First-principles data

compound & case & method & remark & mean energy of the third-lowest majority-spin Nb d level in the conduction band (above the valence band edge) [eV] & bottom of the third-lowest majority-spin Nb d level in the conduction band (above the valence band edge) [eV] & top of the third-lowest majority-spin Nb d level in the conduction band (above the valence band edge) [eV] & filling of the third-lowest majority-spin Nb d level in the conduction band [%] & share on Nb of the third-lowest majority-spin Nb d level in the conduction band [%] \\
\hline
InGaZnO4 (R3m) with Nb on 25% of the Ga sites (3.1×10²¹ cm⁻³) & crystal with Ga and Zn in separate layers, periodic array of neutral dopants, at the undoped r2SCAN lattice, site symmetry m, no spin-orbit coupling & LAK on r2SCAN geometries & not checked against measurements; another form is close in energy, and other methods may prefer it; dopant states pin the Fermi level, so the carrier count is an estimate & 4.31 & 3.91 & 4.90 & 0.0 & 63 \\